DFT results

PBEsol run on Si: the Si(001) surface with 3 Ge and 1 Si added, structure 9b79dc finished: energy relative to the initial configuration = -0.22 eV